Computed values

[r2SCAN+rVV10] Q³ α-cristobalite SiO2(101) surface (4.9 SiOH nm⁻²), band of the O-H stretch of OH bonded to Si (one mode per cell) at the reacting site after the step O-H* + Mo(NtBu)2(NMe2)2 → O-Mo(NtBu)2(NMe2)* + HNMe2, supercell cross-section 1.6 nm² (remark: not checked against measurements; the product may have lower forms): infrared intensity (per cell, field normal to the surface) = 6.8 km/mol
[GGA-PBEsol] otherwise hydrogen-saturated 2×1 silicon (001) surface, band of the B-Cl stretch of Cl bonded to B (mixed with the Si-B stretch of B bonded to two Cl and Si; one mode per cell) at the reacting site after the step BCl3(g) → BCl2* + Cl* (at the two atoms of one dimer (bare Si and bare Si)), supercell cross-section 2.4 nm² (remark: not checked against measurements; the product may have lower forms): infrared intensity (per cell, field normal to the surface) = 47 km/mol